First-principles data

Calculations on SrWS₄ (strontium tungsten sulfide) (I4₁/a) with PBEsol yield a theoretical electronic band gap of 1.1 eV. Calculations on magnesium metasilicate ilmenite (+4.5% uniaxial strain along [0001], other dimensions held) with HSE06+BSE yield a 589 nm refractive index with excitonic contributions included of 1.783. In experiments on unstrained MgSiO3 (enstatite), the refractive index is 1.66 (at 589 nm, single listed value). Calculations on tetragonal barium tungstate (-3% biaxial strain in the (001) plane, other dimensions held) with PET-MAD-S 1.6 (machine-learned potential) yield a strain energy per atom of 16.23 meV/atom and an average in-plane normal stress (+ tensile, − compressive) of -5.605 GPa. Calculations on V2Nb4C3 (P-3m1) with PBEsol yield a mean atomic volume of 13 A^3/atom. With LDA, we obtain for GaAlAs₂ (gallium aluminum arsenide) (P3m1) (+1.5% biaxial strain in the (0001) plane, other dimensions held) a strain energy per atom of 5.228 meV/atom and an average in-plane normal stress (+ tensile, − compressive) of 2.626 GPa. With LDA, we obtain for Mo₃Ir₂Cu₃ intermetallic (Amm2) (remark: doubtful: it includes the strain energy of another functional's geometry) an E_form of 0.1 eV per atom. With MS0, we obtain for CsLiCdF6 (P312) a mean density of states in a window of roughly ±0.2 eV centred on E_F of 1.029 states/eV per atom. With PET-MAD-S 1.6 (machine-learned potential), we obtain for Sc₄SnN₂S (P6̄m2) a VRH shear modulus G of 94.18 GPa, an aggregate Young's modulus Y (VRH) of 223.4 GPa, a second-order elastic constant C11 of 238.0 GPa, a second-order elastic constant C12 of 58.42 GPa, a second-order elastic constant C13 of 53.77 GPa and a second-order elastic constant C33 of 260.4 GPa. With LDA, we obtain for Al2AsSbO8 (Cmmm) a mean atomic volume of 9 A^3/atom. Calculations on Ca2Au (I4/mmm) with LDA yield an E_form of -0.6 eV per atom. Calculations on In₄NAs₃ (P3m1) (at 6 GPa) with HISS yield a theoretical electronic band gap of 0.0 eV. Calculations on CdHg3Sb4As4 (R3m) with PBEsol yield an E_form of 0.1 eV per atom. With LDA, we obtain for Ag₄ZrTe₃S (Cm) (on the lattice of Ag4TiTe3S) a theoretical direct band gap of 1.424 eV. With PET-MAD-S 1.6 (machine-learned potential), we obtain for Rb₂SCl₄IBr (I4mm) a K_0 of 13 GPa. With MS-PBEl, we obtain for W₄GeSi₇ (P4mm) a mean density of states in a window of roughly ±0.4 eV centred on E_F of 0.134 states/eV per atom. Calculations on Mg₂PbS₃ (magnesium lead sulfide) (P3̄m1) (+2% biaxial strain in the (0001) plane) with r2SCAN yield a mean atomic volume of 21 A^3/atom.